## V2ZrPd4Ge2Si2 [Immm, no. 71]
PET-OMat-S (machine-learned potential) results
remark: without LO-TO splitting
highest optical phonon frequency at Γ: 385 cm^-1

## HgSnAs2 [Cm, no. 8]
PET-MAD-S 1.6 (machine-learned potential) results
remark: without LO-TO splitting
highest optical phonon frequency at Γ: 225 cm^-1

## CF3I [Cmce, no. 64], at a pressure of 1.5 GPa
rVV10 results
remark: without LO-TO splitting
highest optical phonon frequency at Γ: 1093 cm^-1

## TiTaGe2Si2 [F222, no. 22]
PET-OMat-S (machine-learned potential) results
remark: without LO-TO splitting
highest optical phonon frequency at Γ: 364 cm^-1

## KBaP [F-43m, no. 216]
SOGGA results
remark: without LO-TO splitting
highest optical phonon frequency at Γ: 179 cm^-1

## MgCo2B2 [I4/mmm, no. 139]
MACE-MPA-0 (machine-learned potential) results
remark: without LO-TO splitting
highest optical phonon frequency at Γ: 519 cm^-1

## InCuAl2O4 [P-6m2, no. 187]
PBEsol results
remark: without LO-TO splitting
highest optical phonon frequency at Γ: 783 cm^-1

## Sn3SeTe2 [P-3m1, no. 164], ε = +1% along [0001], all other strain components zero
PET-OMAD-S (machine-learned potential) results
remark: without LO-TO splitting
highest optical phonon frequency at Γ: 134 cm^-1

## SrCoAl2 [Cmcm, no. 63]
PBEsol results
remark: without LO-TO splitting
highest optical phonon frequency at Γ: 352 cm^-1

## CuAgSb2Se4 [Pmn21, no. 31]
MACE-MPA-0 (machine-learned potential) results
remark: without LO-TO splitting
highest optical phonon frequency at Γ: 204 cm^-1

## SnSb2O6 [C2/c, no. 15]
PBEsol results
remark: without LO-TO splitting
highest optical phonon frequency at Γ: 781 cm^-1

## UNiGa5 [P4/mmm, no. 123]
PBEsol results
remark: not the ground state; without LO-TO splitting
highest optical phonon frequency at Γ: 247 cm^-1

## Ga2Al5Bi7 [R3m, no. 160]
PET-OMat-S (machine-learned potential) results
remark: without LO-TO splitting
highest optical phonon frequency at Γ: 281 cm^-1

## TiIrO3 [R-3m]
PBEsol results
remark: without LO-TO splitting
highest optical phonon frequency at Γ: 795 cm^-1

## HfSi6C7 [Imm2, no. 44]
PET-OMat-S (machine-learned potential) results
remark: without LO-TO splitting
highest optical phonon frequency at Γ: 872 cm^-1

## Au4Li3 [Immm, no. 71]
PBEsol results
remark: without LO-TO splitting
highest optical phonon frequency at Γ: 376 cm^-1

## Ta2Cd [I4/mmm, no. 139]
HSE06 results
remark: without LO-TO splitting
highest optical phonon frequency at Γ: 170 cm^-1

## NaAlSe2 [P-3m1]
HSE06 results
remark: without LO-TO splitting
highest optical phonon frequency at Γ: 391 cm^-1

## TiMoCo6 [Fm-3m, no. 225]
PET-OMat-S (machine-learned potential) results
remark: without LO-TO splitting
highest optical phonon frequency at Γ: 288 cm^-1

## Zn3Hg3Se5Te [P3m1, no. 156]
PBEsol results
remark: without LO-TO splitting
highest optical phonon frequency at Γ: 223 cm^-1

## Zr5W2 [R-3m, no. 166]
PBEsol results
remark: without LO-TO splitting
highest optical phonon frequency at Γ: 199 cm^-1

## Mo3GaC2 [P63/mmc, no. 194]
PBEsol results
remark: without LO-TO splitting
highest optical phonon frequency at Γ: 663 cm^-1

## RuGaH6 [R-3]
SevenNet-l3i5 (machine-learned potential) results
remark: without LO-TO splitting
highest optical phonon frequency at Γ: 1601 cm^-1

## TaCo4Cu [F-43m, no. 216]
PBEsol results
remark: without LO-TO splitting
highest optical phonon frequency at Γ: 431 cm^-1

## Pb2HfNbO6 [Fm-3m, no. 225]
PBEsol results
remark: without LO-TO splitting
highest optical phonon frequency at Γ: 796 cm^-1

## Nb3W2 [C2/m, no. 12]
PBEsol results
remark: without LO-TO splitting
highest optical phonon frequency at Γ: 261 cm^-1

## Cu3Pb [R-3m, no. 166]
EAM (force field) results
remark: without LO-TO splitting
highest optical phonon frequency at Γ: 283 cm^-1

## Mg2PbSnS4 [P2/m, no. 10]
PBEsol results
remark: without LO-TO splitting
highest optical phonon frequency at Γ: 265 cm^-1

## Sc5Mn4Cu [P4/mmm, no. 123]
SevenNet-0 (machine-learned potential) results
remark: without LO-TO splitting
highest optical phonon frequency at Γ: 199 cm^-1

## Hg2Cd2S3Se [Pmm2, no. 25]
MACE-MPA-0 (machine-learned potential) results
remark: without LO-TO splitting
highest optical phonon frequency at Γ: 252 cm^-1

## Cu2Ga2S3Te [C2, no. 5]
PBEsol results
remark: without LO-TO splitting
highest optical phonon frequency at Γ: 332 cm^-1

## CaFe2C2 [I4/mmm]
PET-OMat-S (machine-learned potential) results
remark: without LO-TO splitting
highest optical phonon frequency at Γ: 605 cm^-1